DFT results

At the DFT-HSE06 level, a complex of a substitutional calcium impurity at the aluminum site and a substitutional lithium impurity at the aluminum site in w-aluminium nitride (lowest formation energy configuration for each q) (remark: the pair may not be bound; not checked against measurements) shows a variation in defect formation energy with Fermi level at the top of the valence band, charge state -3, isotropic volume change of -1.5% of 314 meV, a variation in defect formation energy with Fermi level at the top of the valence band, charge state -3, isotropic volume change of +1.5% of -322 meV, a strain-induced shift in formation energy under -2% in-plane biaxial strain on (001), q = -3, E_F = E_VBM of 1329 meV, a strain-induced shift in formation energy under +2% in-plane biaxial strain on (001), q = -3, E_F = E_VBM of -1497 meV, an E_form(ε = -1%) − E_form(ε = 0), uniaxial σ ∥ [100], q = -3, E_F = E_V, lowest-energy orientation of 255 meV and an E_form(ε = +1%) − E_form(ε = 0), uniaxial σ ∥ [100], q = -3, E_F = E_V, lowest-energy orientation of -271 meV.